Computed values

We ran GGA-PBEsol on YSc2In2N5 (Cm) (+2% biaxial strain in the (001) plane) and found that its hole conductivity effective mass (directional harmonic mean) is 0.730 m₀, its energy difference ΔE with respect to the unstrained lattice is 10.14 meV atom⁻¹ and its mean in-plane stress σ_∥ (positive = tensile) is 6.414 GPa. We ran GGA-PBEsol on TaN (P6₃mc) (with the lattice vectors of WN) and found that its c11 is 527.5 GPa, its c12 is 214.5 GPa, its c13 is 257.0 GPa, its c33 is 792.3 GPa and its c44 is -5.41 GPa.